Simulation summary

SiO2 (amorphous, dried, strained exposed Si, 1.4 free OH/nm²), reaction Ru(EtCp)2 → RuC14H17* + H* (Ru(EtCp)2 = bis(ethylcyclopentadienyl)ruthenium) at a full inhibitor layer of aniline (bound by aniline → C6H6N* + H*; 1.4 per nm²), less one molecule per cell,, in-plane cell area 1.45 nm², pressure of the gas 10 Pa
functional: transition-state theory on HSE06-D3(BJ)//r²SCAN+rVV10
remark: not checked against measurements; an unconfirmed saddle; crowded by its periodic images; one patch of a glass that a learned potential made; the slab has a lower form; with estimated vibrations
log10 of the net rate per site in s⁻¹ at 150 °C, ignoring competing reactions: 0.2
log10 of the net rate per site in s⁻¹ at 250 °C, ignoring competing reactions: -0.4
log10 of the net rate per site in s⁻¹ at 350 °C, ignoring competing reactions: -0.8

pristine TiN(100), reaction Mo(CO)6 → Mo(CO)5* + CO* at a full inhibitor layer of bis(dimethylamino)dimethylsilane (bound by SiMe2(NMe2)2 → SiC4H12N* + C2H6N*; 1.1 per nm²), in-plane cell area 1.78 nm², pressure of the gas 10 Pa
functional: transition-state theory on rev-vdW-DF2//r²SCAN+rVV10
remark: not checked against measurements; no saddle was found; the product can fall back, so it assumes a further step that takes 1 s; the products lie above the transition state; with estimated vibrations
log10 of the net rate per site in s⁻¹ at 150 °C, ignoring competing reactions: -15.5
log10 of the net rate per site in s⁻¹ at 250 °C, ignoring competing reactions: -15.6
log10 of the net rate per site in s⁻¹ at 350 °C, ignoring competing reactions: -15.6

bare W(110), reaction [C6H5N]H* + Zr(NMe2)4 → [C6H5N]Zr(NMe2)3* + HNMe2 (Zr(NMe2)4 = tetrakis(dimethylamido)zirconium) at a full inhibitor layer of aniline (bound by aniline → C6H6N* + ½ H2; 2.7 per nm²), 1.48 nm² cell, gas at 10 Pa
functional: transition-state theory on optB88-vdW//r²SCAN+rVV10
remark: not checked against measurements; with estimated vibrations
log10 of the net rate per site in s⁻¹ at 150 °C, ignoring competing reactions: -4.2
log10 of the net rate per site in s⁻¹ at 250 °C, ignoring competing reactions: -4.8
log10 of the net rate per site in s⁻¹ at 350 °C, ignoring competing reactions: -5.1

clean Cu(111), reaction [C5HF6O2]* + HfCl4 → Cl* + [C5HF6O2]HfCl3* at a full inhibitor layer of hexafluoroacetylacetone (enol) (bound by Hhfac → C5HO2F6* + ½ H2; 2.7 per nm²), in-plane cell area 1.48 nm², pressure of the gas 10 Pa
functional: transition-state theory on r²SCAN+rVV10
remark: not checked against measurements; a higher saddle may lie on the way; a product has no bond to the surface, and might desorb; from a constrained structure, not a true saddle; the top may be a constrained point on the way into the layer; with estimated vibrations
log10 of the net rate per site in s⁻¹ at 150 °C, ignoring competing reactions: -2.5
log10 of the net rate per site in s⁻¹ at 250 °C, ignoring competing reactions: -2.0
log10 of the net rate per site in s⁻¹ at 350 °C, ignoring competing reactions: -1.8

OH-terminated amorphous HfO2 (6.7 OH nm⁻²), reaction [C6H6N]* + ZnEt2 → Et* + [C6H6N]ZnEt (ZnEt2 = diethylzinc) at a full inhibitor layer of aniline (bound by aniline + OH* → C6H6N* + H2O; 4.2 per nm²), less one molecule per cell,, in-plane cell area 1.19 nm², pressure of the gas 10 Pa
functional: transition-state theory on ωB97M-V//r²SCAN+rVV10
remark: not checked against measurements; no saddle was found; one patch of a glass that a learned potential made; the products lie above the transition state; with estimated vibrations
log10 of the net rate per site in s⁻¹ at 150 °C, ignoring competing reactions: -10.3
log10 of the net rate per site in s⁻¹ at 250 °C, ignoring competing reactions: -7.6
log10 of the net rate per site in s⁻¹ at 350 °C, ignoring competing reactions: -5.7

clean Rh(111), reaction Ru(tmm)(CO)3 → C7H5O3Ru* + H* (by C-H scission; Ru(tmm)(CO)3 = tricarbonyl(trimethylenemethane)ruthenium), in-plane cell area 0.99 nm², pressure of the gas 10 Pa
functional: transition-state theory on optB88-vdW//r²SCAN+rVV10
remark: r2SCAN+rVV10 missed its lab check on sticking probabilities; its electronic state is in doubt; other bonds change too; r2SCAN+rVV10's magnetism here may be an artefact
log10 of the net rate per site in s⁻¹ at 150 °C, ignoring competing reactions: 4.2
log10 of the net rate per site in s⁻¹ at 250 °C, ignoring competing reactions: 4.2
log10 of the net rate per site in s⁻¹ at 350 °C, ignoring competing reactions: 4.1
log10 of the net rate per site in s⁻¹ at 450 °C, ignoring competing reactions: 4.1

OH-terminated amorphous Al2O3 (7.2 OH nm⁻²), reaction O-H* + MoCl5 → O-MoCl4* + HCl at a full inhibitor layer of acetylacetone (enol) (bound by Hacac + OH* → C5H7O2* + H2O; 3.6 per nm²), less one molecule per cell,, in-plane cell area 1.11 nm², pressure of the gas 10 Pa
functional: transition-state theory on optB88-vdW//r²SCAN+rVV10
remark: not checked against measurements; a product has no bond to the surface, and might desorb; a surface atom is drawn up, over an unknown barrier; from a constrained structure, not a true saddle; one patch of a glass that a learned potential made; the slab has a lower form; the top may be a constrained point on the way into the layer; with estimated vibrations
log10 of the net rate per site in s⁻¹ at 250 °C, ignoring competing reactions: 3.4
log10 of the net rate per site in s⁻¹ at 400 °C, ignoring competing reactions: 2.5
log10 of the net rate per site in s⁻¹ at 550 °C, ignoring competing reactions: 2.0

clean Ru(0001), reaction [C9H15N2]* + HfCl4 → Cl* + [C9H15N2]HfCl3* at a full inhibitor layer of 1,3-diisopropylimidazol-2-ylidene (bound by IiPr → C9H15N2* + ½ H2; 1.9 per nm²), in-plane cell area 1.57 nm², pressure of the gas 10 Pa
functional: transition-state theory on r²SCAN+rVV10
remark: not checked against measurements; with estimated vibrations
log10 of the net rate per site in s⁻¹ at 150 °C, ignoring competing reactions: -17.8
log10 of the net rate per site in s⁻¹ at 250 °C, ignoring competing reactions: -14.5
log10 of the net rate per site in s⁻¹ at 350 °C, ignoring competing reactions: -12.5

a-Si3N4 surface bearing 4.3 NH2 groups and 4.3 NH groups per nm², reaction N-H* + HfCl4 → N-HfCl3* + HCl at a full inhibitor layer of (3-aminopropyl)triethoxysilane (bound by APTES → SiC9H22NO3* + H*; 1.7 per nm²), in-plane cell area 1.16 nm², pressure of the gas 10 Pa
functional: transition-state theory on r²SCAN+rVV10
remark: not checked against measurements; its edge-sharing tetrahedra may be unusually reactive; one patch of a glass that a learned potential made; other bonds change too; the reference layer relaxed to a lower form; the slab has a lower form; with estimated vibrations
log10 of the net rate per site in s⁻¹ at 150 °C, ignoring competing reactions: -5.7
log10 of the net rate per site in s⁻¹ at 250 °C, ignoring competing reactions: -1.8
log10 of the net rate per site in s⁻¹ at 350 °C, ignoring competing reactions: 0.8

hydroxylated monoclinic ZrO2(-111), with 4.5 bridging OH per nm², carrying the product of O-H* + MoO2(acac)2 → O-MoO2(acac)* + Hacac, reaction MoO2(acac)* + H2 → MoHO(OH)(acac)*, in-plane cell area 1.33 nm², pressure of the gas 10 Pa
functional: transition-state theory on HSE06-D3(BJ)//r²SCAN+rVV10
remark: not checked against measurements; the product can fall back, so it assumes a further step that takes 1 s; with estimated vibrations
log10 of the net rate per site in s⁻¹ at 150 °C, ignoring competing reactions: -15.8
log10 of the net rate per site in s⁻¹ at 250 °C, ignoring competing reactions: -14.9
log10 of the net rate per site in s⁻¹ at 350 °C, ignoring competing reactions: -14.4
log10 of the net rate per site in s⁻¹ at 450 °C, ignoring competing reactions: -14.0